- α-quartz SiO2, C dopant on a Si site adjacent to a B dopant on a Si site, charge 0, spin 1/2, about C1 symmetry, nucleus: B with 3 O at 1.36 to 1.37 Å, part of the defect, 3.97 Å from the atom with the most spin: PBEsol on HSE06 geometries isotropic ¹¹B hyperfine coupling constant -0.01 MHz, dipolar hyperfine coupling T of ¹¹B (A∥ = a_iso + 2T) 0.34 MHz, ¹¹B nuclear quadrupole coupling eQV_zz/h 3.04 MHz, Voronoi spin population of the atom 0.000 electrons
- β-Si3N4 (P63/m), B on Si's site next to C on Si's site, charge +1, spin 1, about Cs symmetry, nucleus: B with 4 N at 1.55 to 1.61 Å, part of the defect, 1.61 Å from the atom with the most spin: r²SCAN on HSE06 geometries (remark: in a test radical the isotropic part was over 25% off the all-electron value) isotropic ¹¹B hyperfine coupling constant -17.6 MHz, dipolar hyperfine coupling T of ¹¹B (A∥ = a_iso + 2T) 2.39 MHz